First-principles data

- amorphous Si3N4, surface groups: 4.3 NH2/nm² + 4.3 NH/nm², reaction MoF6 → MoF5* + F* (opening one of the surface's Si-N bonds), surface cell area 1.16 nm²: r²SCAN+rVV10 (remark: its edge-sharing tetrahedra may be unusually reactive; one patch of a glass that a learned potential made; the slab has a lower form) bond distance of the new Mo-N bond in the final state 1.88 Å, bond distance of the new F-Si bond in the final state 1.60 Å